Compound & Method & Energy barrier for interlayer sliding [meV/Å²] & Sliding barrier ΔE_slide (larger value if there are two inequivalent gaps) [meV/Å²] \\
\hline
CdI2-type hafnium diselenide & r2SCAN+D4 & 1.80 & 1.80 \\